First-principles data

compound  space group  system  method  remark  result
bare Cu2O(111)  -  O atom (bonded to H and C, and to Cu of the surface; donating an H bond to O) of intact adsorbed iPrOH, coverage 0.81 per nm²  PBEsol ΔSCF on r2SCAN+rVV10 geometries  its lab check passed, but had no case like this; another termination may be more stable; the surface is metastable, as it has a lower form; includes a rearrangement of the slab  core-level O 1s binding energy (from the vacuum level of the adsorbate-free surface, calibrated to one measured line) 538.61 eV; core-level O 1s binding-energy shift (relative to the substrate's own line) 2.60 eV
RhSi  Pnma  interstitial C, another low site, C next to 1 Si and 3 Rh, 1.50 Å from the nearest ideal Si site  r2SCAN+rVV10 on rescaled r2SCAN geometries  not checked against measurements  relative energy (above r2SCAN's most stable site, which has C next to 3 Si and 2 Rh, host Si displaced off the lattice sites; without zero-point energy) 0.13 eV
product-side complex on the gas-phase ligand-exchange pathway from ZrCl4 + In(CH3)3 to Zr(CH3)Cl3 + In(CH3)2Cl  -  singlet state  r2SCAN-D4//ωB97X-D3(BJ)  not checked against measurements  enthalpy at 298 K relative to the separated reactants -70.7 kJ/mol
pristine α-Al2O3(1-102)  -  ordered monolayer of the sulfonic acid C12H26O3S (R-SO3H → RSO3* + H*, R = dodecyl, H* on a surface anion), areal density 4.11 nm⁻², 1-molecule supercell  rev-vdW-DF2  this kind of calculation missed its lab check; such changes were mostly too negative  change in work function on coating (the step in the vacuum level, with no band bending) -1.21 eV
the reaction MoO2(acac)2* → MoO2(acac)* + acac* on Mo(110) precovered with 4.6 NH per nm²  -  1.75 nm² cell, acac: acetylacetonate  rev-vdW-DF2  this method missed its lab check on clean surfaces' barriers; only an estimate, as no saddle converged  activation barrier from the adsorbed reactant 1.67 eV; energy of the transition state relative to the gas-phase reactant -3.83 eV; energy of the transition state less that on the clean surface, both relative to the gas 2.13 eV
vacancy-compensated Sr-doped Hf0.5Zr0.5O2 (monoclinic, P21/c) with 6.25% Sr on cation sites and 3.12% vacancies on O sites  -  on a (111) polar-phase template at +2% epitaxial strain, in its own energetically favored orientation, one Hf15Zr15Sr2O62 quasirandom configuration  LDA  not checked against measurements  energy relative to the polar Pca21 film -3.4 meV per formula unit
N adsorbed on clean Ru(10-10), coverage 17.4 nm⁻²  -  reaction 1/2 N2(g) → N(surface), A = 0.92 nm² per surface cell  rev-vdW-DF2//r2SCAN+rVV10  r2SCAN+rVV10 missed its lab check; a rebuilt layer, which a real surface needn't reach; r2SCAN+rVV10's magnetism here may be an artefact  mean reaction energy (from zero up to this coverage) -0.13 eV; mean reaction energy (from 13.1 per nm² up to this coverage) 0.43 eV
first saddle point for OH⁻-driven Si-O bond cleavage in Si(OSiH3)(OH)F-OSiH3, a cluster model for SiO2, with the N(CH3)4⁺ cation, in aqueous solution  -  3 further explicit waters, etchant at 1 mol/L, its parts already together, associative path; at this point: Si-O forms and 2 H transfers  ωB97M-V/SMD//B3LYP-D4  -  Si-O Wiberg bond order (bond to the leaving group) 0.69; intrinsic atomic orbital charge on the central Si 1.92 e; intrinsic atomic orbital charge on the leaving O -1.02 e; Si-O Wiberg bond order (forming bond) 0.22
decomposition of chemisorbed or physisorbed RuF4 to surface-bound RuF3 and F on Al/Ru-terminated RuAl(110)  -  -  harmonic transition-state theory on RPBE//rev-vdW-DF2  -  log10 of the forward rate constant in s⁻¹ (200 °C) 7.8; log10 of the forward rate constant in s⁻¹ (300 °C) 8.7; log10 of the forward rate constant in s⁻¹ (400 °C) 9.3; log10 of the backward rate constant in s⁻¹ (300 °C, per site at unit coverages) 1.6
atomic Cl on Al–Ir-terminated IrAl(110) in the presence of 7.8 preadsorbed Cl per nm²  -  lateral cell area: 1.02 nm²  optB88-vdW//rev-vdW-DF2  the same calculation in rev-vdW-DF2 missed its lab check on clean surfaces; the layer rearranges into a higher form than its reference, and a lower one may exist  adsorption energy (negative if bound) -2.14 eV; change in adsorption energy from the clean surface (positive if weaker) 1.12 eV
zirconium boride (ZrB2)  P6/mmm, hexagonal  Ta atom occupying a Zr lattice site  PBEsol on r2SCAN geometries  not checked against measurements; may not be converged with the cell's size  solution energy (against bulk Ta and bulk Zr) 0.90 eV
amorphous In-Ga-Zn-O (In:Ga:Zn = 3:2:1)  -  O atom (neighbours Ga at 1.96 Å (which has 5 O), In at 2.02 Å (5 O), In at 2.09 Å (6 O)), sample 1, generated by quenching, no defect introduced, smeared by 1 eV, energy axis anchored to the peak position measured for ZnO  r2SCAN with a full core hole  not checked against measurements; a learned potential made the glass  peak cross-section of the O K-edge absorption (1st of 3 peaks) 0.71 Mb; peak cross-section of the O K-edge absorption (2nd of 3 peaks) 0.73 Mb; peak cross-section of the O K-edge absorption (3rd of 3 peaks) 0.81 Mb
bare CoSi2(111), ending in a Si-Co-Si trilayer  -  I atom (bonded to Co and Si of the surface) of reacted TiI4 (split into I3Ti (on Co and Si) and I (on Co and Si)), coverage 0.91 per nm²  r2SCAN ΔSCF on r2SCAN+rVV10 geometries  not checked against measurements; other products may be lower  core-level I 3d5/2 binding-energy shift (relative to I bonded to Ti in gaseous titanium tetraiodide, after adding the adsorbate-free surface's work function) -1.39 eV; initial-state part of the I 3d5/2 shift (relative to I bonded to Ti in gaseous titanium tetraiodide, after adding the adsorbate-free surface's work function) 0.95 eV; final-state (screening) part of the I 3d5/2 shift (relative to I bonded to Ti in gaseous titanium tetraiodide, after adding the adsorbate-free surface's work function) -2.34 eV
transfer of one hydrogen atom from a ligand of adsorbed Co(acac)3 onto the Co(0001) surface to leave adsorbed Co(CH3C(O)CHC(CH2)O)(acac)2  -  acac: acetylacetonate  harmonic transition-state theory on RPBE//rev-vdW-DF2  close to its periodic image, so may depend on the cell's size; the barrier may be far too high, as the path may not begin at the reactant's lowest pose; it probably has a faster way to split; the reactant is unbound in this method, so this means little  log10 of the forward rate constant in s⁻¹ (200 °C) 4.5; log10 of the forward rate constant in s⁻¹ (300 °C) 5.9; log10 of the forward rate constant in s⁻¹ (400 °C) 6.9
monoclinic (P21/c) ZrO2 with Mg on 6.25% of the cation sites and W on 6.25% of the cation sites  -  stress-free, one quasi-random Zr28Mg2W2O64 cell  HSE06 on r2SCAN+rVV10 geometries  not checked against measurements  calculated band gap (counting any defect levels) 3.94 eV
bixbyite indium sesquioxide  -  Mg atom occupying an In lattice site next to a Ge atom occupying an In lattice site, charge +1, spin 1/2, on the In site with 6 O at a mean 2.18 Å and the In site with 6 O at a mean 2.19 Å, about C1 symmetry, nucleus: In with 6 O at 2.14 to 2.27 Å, 4.59 Å from the atom with the most spin  PBEsol on HSE06 geometries  a lower, rearranged state exists; the isotropic part lacks core polarization  isotropic ¹¹⁵In hyperfine coupling a -75.3 MHz; axial ¹¹⁵In hyperfine coupling b (A∥ = a + 2b) 5.67 MHz
interstitial H in amorphous In-Sn-O with an In/Sn atomic ratio of 5/1  -  Δμ = 0 relative to ½H2, EF = CBM, sample 5 with 155 atoms  HISS  a learned potential made the glass; not checked against measurements  formation energy at the most stable site (charge +1) -1.37 eV; formation energy at the most stable site (charge -1, counting only the hydride at -1) 1.14 eV; formation energy at the most stable site (charge -1, as a hydroxyl beside two trapped electrons) 0.55 eV
amorphous In-Ga-Zn-O (In:Ga:Zn = 2:1:3)  -  Zn atom (bonded to 3 O; to 4 O without the defect; 1.94 Å from the defect) at an O vacancy (charge 0; the missing O was bonded to 1 In and 3 Zn; nearest metals In at 1.4 Å, Zn at 1.9 Å, Zn at 2.0 Å, Zn at 2.2 Å and Zn at 3.2 Å)  r2SCAN  such values missed their lab check; a learned potential made the glass  quadrupole coupling C_Q of ⁶⁷Zn -15.8 MHz; field-gradient asymmetry η 0.59
isolated slab with 6 metal-atom layers built from bulk P42/nmc ZrO2 in the (101) orientation  -  indices based on a 3.6 × 3.6 × 5.2 Å cell, adsorbate-free, 1 Hf on the Zr sublattice per 45 Å² cell, dopants in the innermost layers  r2SCAN+rVV10  not checked against measurements  mean change on doping in the bond vectors of cation layer 1 (counted from the surface, mean of both faces) 0.03 Å; mean change on doping in the bond vectors of cation layer 2 (counted from the surface, mean of both faces) 0.01 Å; mean change on doping in the bond vectors of cation layer 3 (counted from the surface, mean of both faces) 0.01 Å
monoclinic zirconium oxide  -  W atom occupying a Zr lattice site, charge +1, spin 1/2, about C1 symmetry, nucleus: O with 1 W at 1.95 Å and 2 Zr at 2.13 to 2.24 Å, 1.95 Å from the atom with the most spin  HSE06  -  principal ¹⁷O hyperfine value (smallest in size) 4.78 MHz; principal ¹⁷O hyperfine value (middle in size) 6.42 MHz; principal ¹⁷O hyperfine value (largest in size) -10.1 MHz; core-polarization part of the isotropic ¹⁷O hyperfine coupling 1.93 MHz
the reactant complex of the gas-phase abstraction Ni(dmap)2 + CH3 → Ni(CH3N(CH3)CH2C(CH3)O)(dmap) + CH4  -  doublet; dmap: 1-dimethylamino-2-propoxide  PBE0-D3(BJ)//ωB97X-D3(BJ)  not checked against measurements  enthalpy at 298 K relative to the separated reactants -51.3 kJ/mol
GaAs(110) (clean surface)  -  Si atom (in H2ISi; bonded to 2 H and I, and to As of the surface) of reacted SiH2I2 (split into H2ISi (on As) and I (on Ga)), coverage = 0.74/nm2  PBEsol ΔSCF on r2SCAN+rVV10 geometries  its lab check passed, but had no case like this; other products may be lower  core-level Si 2p3/2 binding energy (from the vacuum level of the adsorbate-free surface, calibrated to one measured line) 106.04 eV
an O vacancy with added 2 H near the interface of amorphous Al2O3 on SnO(001)  -  1.1 Å into the amorphous Al2O3 from interface 1  HSE06+D3(BJ)  one site in one model; one charge is only metastable; this method missed its lab check  transition level above valence band of SnO (+2/0) -0.21 eV
α-cristobalite SiO2(101) with a single-silanol density of 4.9 nm⁻²  -  reaction Ge-O-H* + Zr(NMe2)4 → Ge-O-Zr(NMe2)3* + HNMe2 (next cycle's ligand exchange; following O-H* + GeCl4 → O-GeCl3* + HCl and then O-GeCl3* + H2O → O-GeCl2(OH)* + HCl and then O-GeCl2(OH)* + H2O → O-GeCl(OH)2* + HCl and then O-GeCl(OH)2* + H2O → O-Ge(OH)3* + HCl; the grafted Ge is bonded to one O of the surface), lateral cell size 1.63 nm²  HSE06-D3(BJ)//r2SCAN+rVV10 with a ωB97M-V cluster correction  r2SCAN+rVV10 missed its lab check on barriers; no saddle was found; the barrier from the intact adsorbed state is unknown  overall barrier (largest rise from any state to a later one, desorption included) 0.68 eV